Computed values

| compound | space group | case | method | D(E) averaged from about 0.4 eV below to about 0.4 eV above EF [states/eV per atom] | strain-induced change in total energy [meV atom⁻¹] | mean biaxial stress (tension positive) [GPa] |
|---|---|---|---|---|---|---|
| NbWMo₂S₈ (niobium tungsten molybdenum sulfide) | Imm2, orthorhombic | -0.5% isotropic strain within the (010) plane | r2SCAN+D3(BJ) | 0.213 | 0.806 | -1.449 |